Simulation summary

Si(100)-(2×1), with one H on each dimer atom, reaction Si-H* + ZrCl4 → Si-Cl* + ZrHCl3 (ligand's swap with surface hydrogen), 1.18 nm² cell; r2SCAN+rVV10; change in outward dipole moment per cell from the initial surface to the transition state: -0.38 e Å; TS partial charge on the reacting Si atom (Hirshfeld partitioning): 0.08 e; TS partial charge on the reacting H atom (Hirshfeld partitioning): -0.17 e; TS partial charge on the reacting Zr atom (Hirshfeld partitioning): 0.81 e; TS partial charge on the reacting Cl atom (Hirshfeld partitioning): -0.06 e; outward dipole moment change Δμ per cell after the reaction step, relative to the surface before it, excluding any gas-phase product: -0.13 e Å
a-SiO2 (4.1 OH/nm²), etch step (*O)SiF3 + HCOOH(g) → *OH + SiF3(OCHO)(g) (HCOOH breaking the last Si-O back bond; once the site has reacted with 2 HF), at the Si that starts bonded to F at 1.56, F at 1.57, F at 1.57 and O at 1.60 Å, whose 1.60 Å bond breaks, 1.45 nm² cell; r2SCAN+rVV10 (remark: one patch of a glass that a learned potential made; one site of one small amorphous model; the saddle covers only a later part of the step; the surface is metastable, as it has a lower form); change in outward dipole moment per cell from the initial surface to the transition state: -0.10 e Å
hydrogen-passivated Ge(100)-2×1 surface with one hydrogen atom on each dimer atom, etch step (*Ge)2(*GeH)GeH + HCl(g) → (*Ge)2(*GeH)GeCl + H2(g) (HCl replacing H), 1.28 nm² cell; r2SCAN+rVV10; change in outward dipole moment per cell from the initial surface to the transition state: -0.15 e Å; Hirshfeld charge at the saddle point on the Ge atom taking part in the reaction: 0.15 e; Hirshfeld charge at the saddle point on the Cl atom taking part in the reaction: -0.27 e; outward surface dipole change per cell from before to after the step, with any gas-phase product removed: -0.22 e Å